At the r2SCAN level, an In atom (bonded to 5 O; to 6 O without the defect; 2.56 Å from the defect) at interstitial H (charge -1; as a hydroxyl; nearest metals In at 2.6 Å, In at 2.6 Å, In at 2.8 Å, In at 2.9 Å and In at 3.0 Å) in amorphous In2O3 (a-In2O3) (remark: such values missed their lab check, which had only other elements; a learned potential made the glass; it may ionize in a larger cell; metals trap two of the electrons, and in HSE06 such forms are almost never as stable as charge +1; includes a lasting rearrangement of the glass) shows a ¹¹⁵In quadrupole coupling C_Q (eQV_zz/h) of -203 MHz and a η (EFG) of 0.76. According to LAK on r2SCAN geometries, an In atom (bonded to 6 O; 3.47 Å from the defect) at an O vacancy (charge +2; the missing O was bonded to 1 In and 2 Ga; nearest metals Ga at 2.6 Å, In at 2.7 Å, Ga at 2.8 Å, Zn at 3.3 Å and Ga at 3.3 Å) in amorphous In-Ga-Zn oxide (In:Ga:Zn = 2:1:2) (remark: such values missed their lab check, which had only other elements; a learned potential made the glass) has a ¹¹⁵In quadrupole coupling C_Q (eQV_zz/h) of -145 MHz.